Computed values

α-aluminium oxide (space group R-3c, no. 167), hydrogen–zinc complex (H_i–Zn_Al), charge -1, spin 1/2, about C3 symmetry, nucleus: O with 4 Al at 1.88 to 1.99 Å and 1 H at 2.04 Å, 2.04 Å from the atom with the most spin, mean of 3 alike; DFT-HSE06 (remark: this charge is never the stable one); isotropic ¹⁷O hyperfine constant A_iso: -37.8 MHz; axial component of the ¹⁷O hyperfine tensor, (A∥ − A_iso)/2: -9.16 MHz; ¹⁷O nuclear quadrupole coupling e²Qq/h: 2.26 MHz; asymmetry of the EFG tensor: 0.46; N↑ − N↓ in the atom's Voronoi cell: 0.050 electrons; s-projected spin magnetization within the atom's PAW sphere: 0.004 electrons
rutile (titania), substitutional ruthenium impurity at the titanium site, charge -1, spin 1/2, about D2h symmetry, nucleus: O with 2 Ti at 1.86 to 1.94 Å and 1 Ru at 2.05 Å, 2.05 Å from the atom with the most spin, mean of 4 alike; r²SCAN on HSE06 geometries (remark: in a test radical the isotropic part was over 25% off the all-electron value); isotropic ¹⁷O hyperfine constant A_iso: -2.80 MHz; axial component of the ¹⁷O hyperfine tensor, (A∥ − A_iso)/2: -3.04 MHz
rutile SnO2 (space group P42/mnm), Bi on Sn's site, charge 0, spin 1/2, about D2h symmetry, nucleus: O with 2 Sn at 2.04 Å and 1 Bi at 2.16 Å, 2.16 Å from the atom with the most spin, mean of 2 alike; DFT-HSE06; isotropic ¹⁷O hyperfine constant A_iso: -84.8 MHz; axial component of the ¹⁷O hyperfine tensor, (A∥ − A_iso)/2: -14.9 MHz; ¹⁷O nuclear quadrupole coupling e²Qq/h: 6.59 MHz; asymmetry of the EFG tensor: 0.10; N↑ − N↓ in the atom's Voronoi cell: 0.091 electrons; s-projected spin magnetization within the atom's PAW sphere: 0.010 electrons
monoclinic HfO2 (space group P21/c), Nb on Hf's site next to Si on Hf's site, charge 0, spin 1/2, about C1 symmetry, nucleus: O with 2 Hf at 2.04 to 2.10 Å and 1 Nb at 2.07 Å, 2.07 Å from the atom with the most spin; PBEsol on HSE06 geometries; isotropic ¹⁷O hyperfine constant A_iso: 4.07 MHz; axial component of the ¹⁷O hyperfine tensor, (A∥ − A_iso)/2: -2.92 MHz; ¹⁷O nuclear quadrupole coupling e²Qq/h: -1.35 MHz; N↑ − N↓ in the atom's Voronoi cell: 0.033 electrons